Task: estimate the r2SCAN+rVV10 result for Al$_2$O$_3$-Y$_2$O$_3$-SiO$_2$ glass (molar ratio 65.1:23.6:11.3) (remark: a learned potential made the glass).
Answer: density 3.726 g/cm³, Young's modulus 132.452 GPa, mean coordination of the cations 4.996, mean bond length 1.968 Å and formation energy -3.381 eV/atom

Q: What does r2SCAN+rVV10 give for amorphous Al54Ba25Si16Sr5 oxynitride with 12% N (remark: a learned potential made the glass)?
A: The density is 3.73 g/cm³.

Task: estimate the r2SCAN+rVV10 result for Se$_{37}$Ge$_{35}$As$_{28}$ glass (remark: a learned potential made the glass).
Answer: density 4.755 g/cm³, Young's modulus 29.198 GPa, mean coordination 2.997, mean bond length 2.457 Å and formation energy -0.054 eV/atom

Task: estimate the a learned potential result for Se$_{59.9}$Si$_{16}$S$_{14.1}$Ga$_{10}$ glass.
Answer: density 3.470 g/cm³, number density 33.007 atoms/nm³ and mean coordination 2.559

Task: estimate the r2SCAN+rVV10 result for amorphous Si53Al47 oxynitride with 7% N (remark: a learned potential made the glass).
Answer: density 2.67 g/cm³

Task: estimate the r2SCAN+rVV10 result for amorphous Hf63Lu19Zr10Ta8 oxide (remark: a learned potential made the glass).
Answer: density 8.837 g/cm³, Young's modulus 128.821 GPa, mean coordination of the cations 6.281, mean bond length 2.121 Å and formation energy -3.667 eV/atom

Q: What does a learned potential give for Al$_{0.52}$Si$_{0.48}$O$_{0.91}$N$_{0.56}$ glass?
A: The density is 2.824 g/cm³, the number density is 84.094 atoms/nm³ and the mean coordination of the cations is 4.152.

Q: What does DFT (r2SCAN) give for glassy Ni$_{70}$Si$_{22}$Cu$_8$ (remark: a learned potential made the glass)?
A: The density is 7.988 g/cm³, the mean coordination is 12.08, the mean bond length is 2.475 Å and the formation energy is -0.256 eV/atom.

Task: estimate the r2SCAN+rVV10 result for amorphous Si40Te60 (remark: a learned potential made the glass).
Answer: density 4.27 g/cm³

Q: What does a learned potential give for Si$_{0.59}$La$_{0.41}$O$_{1.24}$N$_{0.37}$ glass?
A: The density is 4.379 g/cm³, the number density is 69.875 atoms/nm³ and the mean coordination of the cations is 5.309.

Task: estimate the r2SCAN+rVV10 result for Se$_{42}$Te$_{35}$As$_{23}$ glass (remark: a learned potential made the glass).
Answer: density 4.966 g/cm³, Young's modulus 16.487 GPa, mean coordination 2.300, mean bond length 2.555 Å and formation energy 0.039 eV/atom

Q: What does r2SCAN+rVV10 give for amorphous Al68Mg23B9 oxynitride with 9% N (remark: a learned potential made the glass)?
A: The density is 2.960 g/cm³, the Young's modulus is 138.241 GPa, the mean coordination of the cations is 4.340, the mean bond length is 1.835 Å and the formation energy is -2.912 eV/atom.

Task: estimate the r2SCAN+rVV10 result for SiO$_2$-Al$_2$O$_3$-B$_2$O$_3$-ZrO$_2$ glass (molar ratio 43.1:20.1:18.8:18.1) (remark: a learned potential made the glass).
Answer: density 2.791 g/cm³, Young's modulus 76.826 GPa, mean coordination of the cations 4.115, mean bond length 1.718 Å and formation energy -2.982 eV/atom

Task: estimate the DFT (r2SCAN) result for glassy Fe$_{62}$P$_{23}$Si$_{15}$ (remark: a learned potential made the glass).
Answer: density 6.498 g/cm³, mean coordination 11.095, mean bond length 2.521 Å and formation energy -0.136 eV/atom

Q: What does r2SCAN+rVV10 give for Si$_{0.94}$Ca$_{0.06}$O$_{0.74}$N$_{0.8}$ glass (remark: a learned potential made the glass)?
A: The density is 2.83 g/cm³.

Q: What does r2SCAN+rVV10 give for S$_{37}$As$_{34}$Ge$_{29}$ glass (remark: a learned potential made the glass)?
A: The density is 3.822 g/cm³, the Young's modulus is 28.875 GPa, the mean coordination is 2.903, the mean bond length is 2.368 Å and the formation energy is -0.093 eV/atom.